r²SCAN+rVV10 run on PbI2 (P21/c) finished: density ρ = 6.42 g/cm³, formation energy ΔEcp relative to the most competing phases = 25 meV per atom, cohesive energy (E_coh) = 2.71 eV/atom; vs experiment: PbI2 (P-3m1): density 6.16 g/cm³ (specific gravity), cohesive energy 2.02 eV per atom (heats of formation)
r²SCAN run on SrLu2ZrO6 (R3) finished: density ρ = 7.42 g/cm³, formation energy ΔEcp relative to the most competing phases = 53 meV per atom, cohesive energy (E_coh) = 6.99 eV/atom
r²SCAN+rVV10 run on α-CrO(OH) (R3m, no. 160) finished: density ρ = 4.13 g/cm³, formation energy ΔEcp relative to the most competing phases = 19 meV per atom, cohesive energy (E_coh) = 4.91 eV/atom; vs experiment: CrO(OH) (bracewellite, Pnma): density 4.286 g/cm³ (X-ray density)
r²SCAN+rVV10 run on CsLiNb2O6 (P-3, no. 147) finished: density ρ = 4.20 g/cm³, formation energy ΔEcp relative to the most competing phases = 51 meV per atom, cohesive energy (E_coh) = 6.06 eV/atom